Computed values

crystal, symmetry, method, remark, result
Ga4Pd2La, "Pnma, No. 62", r2SCAN, -, resistivity times mean free path along worst axis 30.4 ×10⁻¹⁶ Ω m²
MoNd2Te3O12, "Pnma, No. 62", r²SCAN+rVV10, 4f levels left out, theoretical least direct gap 3.28 eV; theoretical band gap with spin-orbit coupling 3.28 eV; theoretical least direct gap with spin-orbit coupling 3.28 eV
KV3O12Se2, "P6_3, No. 173", r2SCAN, -, quadrupole coupling size (V) 7.35 MHz; highest NQR line (V) 1.50 MHz
AgZr5Ge3, "P6_3/mcm, No. 193", r2SCAN, -, interband ε2 (3 eV) 13; interband ε2 (5 eV) 13
Rb2MoO6Se, "Pnma, No. 62", r²SCAN shifted to the HSE06 gap, -, refractive index at long wavelengths 1.85; electronic permittivity 3.44; refractive index at 589 nm 1.90; birefringence at long wavelengths 0.061; birefringence at 589 nm 0.068; Abbe number 27
Zn5Ni2Y, "Immm, No. 71", r2SCAN, -, field gradient Vzz (Y) 9.82 ×10²¹ V/m²; field gradient's asymmetry (Y) 0.38; field gradient Vzz (Ni) -1.41 ×10²¹ V/m²; field gradient's asymmetry (Ni) 0.74; quadrupole coupling size (Ni) 5.53 MHz; highest NQR line (Ni) 3.01 MHz
Mg23Y6Sb, "Fm-3m, No. 225", r2SCAN, -, states at Fermi level with spin-orbit coupling 0.62 per eV per atom
GaBF4, I-42m, r2SCAN, -, theoretical band gap 5.27 eV
YMgPd, P-62m, r2SCAN, -, interband ε2 (0.5 eV) 99; interband ε2 (0.75 eV) 64; interband ε2 (1 eV) 35; interband ε2 (1.25 eV) 19; interband ε2 (1.5 eV) 18; interband ε2 (2 eV) 14
Al3Au4Cu4, "I4/mmm, No. 139", r2SCAN, -, "electrons per atom (filled shells, Cu 3d) 9.8; band centre from the Fermi level (filled shells, Cu 3d) -2.99 eV; electrons per atom (filled shells, Au 5d) 9.6; band centre from the Fermi level (filled shells, Au 5d) -5.63 eV; electrons per atom (filled shells, Al 3p) 2.5; band centre from the Fermi level (filled shells, Al 3p) -4.72 eV"
CuPtRhZr, "Pmmm, No. 47", r2SCAN, -, field gradient Vzz (Cu) -2.69 ×10²¹ V/m²; field gradient's asymmetry (Cu) 0.04; quadrupole coupling size (Cu) 14.3 MHz; highest NQR line (Cu) 7.17 MHz
NpK5O5, "C2, No. 5", r2SCAN, -, hole mass (along b) 3.3 m_e
Cs3Ir2O6, R-3, r2SCAN, -, energy above hull 0.0 meV/atom; cohesive energy 4.29 eV/atom; density 6.69 g/cm³; formation energy with spin-orbit coupling -1.267 eV/atom
Ta3MoFe2, P4/mmm, r2SCAN, -, resistivity times mean free path along worst axis 37.9 ×10⁻¹⁶ Ω m²
Ca3Cu2Zn2Bi4, P-3m1, r²SCAN+rVV10, -, states at the Fermi level 0.021 per eV per atom
Pu2BaRb3O9, "Cm, No. 8", r²SCAN+U, -, other spins edge below the valence band top 0.69 eV; other spins edge above the conduction band bottom 0.09 eV